Compound; Space group; Case; Method; Result; expt.
CsSc3Te5; C2/m; -; r2SCAN+rVV10; "mass density 5.06 g/cc; cohesive energy E_c 4.36 eV per atom"; -
LiMn6Si6; P6/mmm; -; DFT-r2SCAN; "mass density 4.95 g/cc; formation energy with respect to competing phases 83 meV per atom; cohesive energy E_c 4.01 eV per atom; DOS at the Fermi level 0.34 per eV per atom"; -
Ba5La3Sb6; P2_1; -; r2SCAN+rVV10; "mass density 5.86 g/cc; formation energy with respect to competing phases 41 meV per atom; cohesive energy E_c 4.25 eV per atom; DOS at the Fermi level 0.42 per eV per atom"; -
GaSn4Bi; R-3m; spin-restricted; DFT-r2SCAN; "mass density 6.18 g/cc; DOS at the Fermi level 0.38 per eV per atom"; -
Hg2InBi5; Cm; -; r2SCAN+rVV10; "mass density 10.77 g/cc; formation energy with respect to competing phases 106 meV per atom; cohesive energy E_c 2.01 eV per atom; DOS at the Fermi level 0.37 per eV per atom"; -
Li2CuAl; F-43m; -; DFT-r2SCAN; "mass density 3.19 g/cc; formation energy with respect to competing phases 8 meV per atom; cohesive energy E_c 2.83 eV per atom; DOS at the Fermi level 0.31 per eV per atom"; -
γ-ferrous orthosilicate; -; -; r2SCAN+U; "mass density 4.82 g/cc; formation energy with respect to competing phases 16 meV per atom"; density 4.849 g/cm³ (γ (spinel), 296 K, X-ray diffraction)
LaPd4B; Pnma; -; DFT-r2SCAN; "mass density 9.61 g/cc; cohesive energy E_c 5.10 eV per atom; DOS at the Fermi level 0.341 per eV per atom"; -
TaNb2AuC2S; P3m1; -; DFT-r2SCAN; "mass density 10.27 g/cc; formation energy with respect to competing phases 87 meV per atom; cohesive energy E_c 6.73 eV per atom; DOS at the Fermi level 0.43 per eV per atom"; -
ZrAs3; P2_1/m; -; r2SCAN+D4; "mass density 6.56 g/cc; formation energy with respect to competing phases 35 meV per atom; DOS at the Fermi level 0.12 per eV per atom"; -
luzonite Ga3AlAs4; P-43m; -; r2SCAN+rVV10; "mass density 4.93 g/cc; formation energy with respect to competing phases 3 meV per atom; cohesive energy E_c 3.61 eV per atom"; -
HoAgTi2O6; Pm; -; DFT-r2SCAN; "mass density 6.92 g/cc; formation energy with respect to competing phases 40 meV per atom"; -